- Si diffusion along the Σ13 (510)[001] symmetric tilt grain boundary in bcc Mo: GGA-PBEsol (remark: the same calculation in r2SCAN missed its lab check) migration energy of the Si–vacancy pair on Mo sites along [001] 1.88 eV, migration energy of the Si–vacancy pair on Mo sites along [1-50] 3.52 eV, silicon interstitial or interstitialcy migration barrier in the [001] direction 2.41 eV
- 4H-SiC (P63mc), P_{C}–V_{C} center, C(h)–C(h) pair, M = 1 μB (q = 0), M = 0 μB (q = -1): HISS (remark: one charge is never the lowest (negative U)) configuration coordinate displacement ΔQ for the 0/-1 transition 3.02 amu^½ Å, largest atom displacement on changing charge state, 0/-1 0.51 angstrom
- NbC (Fm-3m), Mn_{i} defect: RPBE on r²SCAN geometries Mn magnetic moment 0.95 μ_B
- Ga–N bond cleavage in Ga(OH)2(H2O)-NHGa(OH)2(H2O) (GaN cluster model) by HF2⁻ and NH4⁺ in aqueous solution, 3 additional explicit water molecules, 1 M preassociated etchant, incoming ligand binds to the metal first: ωB97M-V/SMD//B3LYP-D4 (remark: this method missed its lab check; includes the metal's uptake of water; the metal may hold too few waters; forms with a further bridge, which can be much lower, were left out) relative Gibbs energy of TS1 (Ga-F formation, 25 °C, separated reactants taken as zero) 0.0 kJ/mol